We ran PBE+D3(BJ) on Bi4Te3Se3 in R-3m and found that its bulk modulus K is 39 GPa.